Computed values

Compound; Space group; Theory; Density of states at the Fermi level [per eV per atom]
SrAuZn2Si; No. 44; DFT (r2SCAN); 0.32
NbCo2Ir; No. 63; DFT (r2SCAN); 0.51
LaZrSb3; No. 57; r²SCAN+rVV10; 0.42
Ti2V2Mo3; No. 12; DFT (r2SCAN); 0.91
ZrCoAl4; No. 51; DFT (r2SCAN); 0.63
Sr2MgAu3As4; No. 115; DFT (r2SCAN); 0.14
ordered LaPt2Ge1.5Si0.5; No. 115; DFT (r2SCAN); 0.52
Y2PdAl8; No. 123; DFT (r2SCAN); 0.26